Calculated properties

RhGaSn3 (C2/m); r2SCAN; shortest Rh–Ga bond length: 2.49 Å; shortest Rh–Sn bond length: 2.71 Å
LaLuS3 (Cmcm); r2SCAN; electron effective mass m*: 0.55 m₀
CrAl2 (Pnma); r2SCAN; magnetic moment per atom: 0.0 μB per atom
La2Rh3PdAs4 (P-4m2); r2SCAN; 5d-projected local density of states at the Fermi level per eV per lanthanum atom: 0.48; 4f-projected local density of states at the Fermi level per eV per lanthanum atom: 0.10; 4d-projected local density of states at the Fermi level per eV per rhodium atom: 0.68; 4d-projected local density of states at the Fermi level per eV per palladium atom: 0.47; 4s-projected local density of states at the Fermi level per eV per arsenic atom: 0.043; 4p-projected local density of states at the Fermi level per eV per arsenic atom: 0.35